TiSi2O6 (amorphous), one CO molecule, at one cell's bottleneck, in a ring of 1 Ti, 7 Si and 8 O atoms, centred 1.7 Å from the nearest atom of the undisturbed glass, closest contact O to O 2.58 Å; PBE0-D3(BJ) on r2SCAN+rVV10 geometries (remark: not checked against measurements; a learned potential made the glass); barrier to permeation (highest point of the easiest path through the glass, relative to the free gas): 0.94 eV; barrier to diffusion (highest point of the easiest path through the glass, relative to the lowest site): 1.44 eV
β-Si3N4 (space group P63/m), Hf on Si's site next to Mg on Si's site, charge -1, spin 1/2, about Cs symmetry, nucleus: Mg with 4 N at 1.90 to 2.01 Å, part of the defect, 2.01 Å from the atom with the most spin; PBEsol on HSE06 geometries (remark: the isotropic part lacks core polarization); isotropic ²⁵Mg hyperfine coupling a: 2.12 MHz; axial ²⁵Mg hyperfine coupling b (A∥ = a + 2b): -0.15 MHz
reaction Cu(dmap)2* → Cu(CH3N(CH3)CH2CH(CH2)O)(dmap)* + H* on Al-terminated θ-CuAl2(001) precovered with 16.4 H per nm², 1.83 nm² cell, dmap: 1-dimethylamino-2-propoxide; rev-vdW-DF2 (remark: the barrier may be far too high, as the path may not begin at the reactant's lowest pose; the surface itself rearranges; the layer rearranges into a higher form than its reference, and a lower one may exist; may include a further rebuilding of the surface); C-H distance in the transition state (breaking bond): 1.96 Å; magnitude of the transition state's imaginary frequency (rigid slab): 771 cm-1; zero-point correction to the forward barrier: -0.25 eV
borosilicate glass with a 4:15 molar ratio of boron to silicon (model composition Si30B8O72), reaction Si-O + HCl → Si-Cl + H-O of one molecule with one Si-O bond, one bond selected for low ETS, r = 1.62 Å, CN(attacked Si) = 4 O, CN(leaving O) = 2 Si, θ(Si–O–Si) = 127°; rev-vdW-DF2 on r2SCAN+rVV10 geometries (remark: the same calculation in r2SCAN+rVV10 missed its lab check on reaction energies; the glass is a bond-switching model); reaction energy (from the free gas and the empty glass, negative if favourable): 0.65 eV
Si-O bond cleavage in SiF2-O of ring SiF2O(SiH2O)3 by H3PO4 in water (SiO2 cluster model), microsolvated by 3 extra waters, 1 mol/L etchant, associative route; ωB97M-V/C-PCM//B3LYP-D4 (remark: this method missed its lab check); Gibbs energy barrier at 25 °C (largest rise from the reactants or any minimum reached first): 63.2 kJ/mol; log10 of the Eyring rate per bond in s⁻¹ (25 °C, 1 mol/L of etchant): 1.7
grain-boundary diffusion of Ca along the Σ11 (113)[1-10] symmetric tilt boundary of fcc Rh; RPBE (remark: the same calculation in r2SCAN missed its lab check); activation energy including any defect formation (along [1-10]): 2.44 eV; activation energy including any defect formation (along [33-2]): 2.89 eV; activation energy in the easiest direction minus the bulk's: -0.47 eV; activation energy in the easiest direction minus the bulk's, plus the segregation energy: -1.14 eV
rutile TiO2 with 1 Dy for Ti and 1 interstitial H in 16 formula units, lowest arrangement found, stress-free, space group P1, the ideal rutile cell's axes a ≤ b; LDA (remark: not checked against measurements; the rutile cell can't hold a distortion that may lower it; the cell is polar, so this may be a frozen ferroelectric's response; undoped rutile TiO2 comes out much too soft; includes local shifts around the defects); ionic polarization from formal charges: 7.2 μC/cm²
bare anatase TiO2(101), surface O atom (bonded to 3 Ti, and to Ti of the adsorbate; 0.5 Å below the adsorbate-free surface's top heavy atom) beside the adsorbed product of the step Ti(OiPr)4 → Ti(OiPr)3* + OiPr*, coverage 0.86 per nm²; r2SCAN ΔSCF on r2SCAN+rVV10 geometries (remark: its lab check passed, but had no case like this; the product may have lower forms); core-level O 1s binding energy (from the vacuum level of the adsorbate-free surface, calibrated to one measured line): 536.00 eV; core-level O 1s binding-energy shift (relative to the substrate's own line): 0.42 eV; initial-state part of the O 1s shift (relative to the substrate's own line): 0.22 eV; final-state (screening) part of the O 1s shift (relative to the substrate's own line): 0.20 eV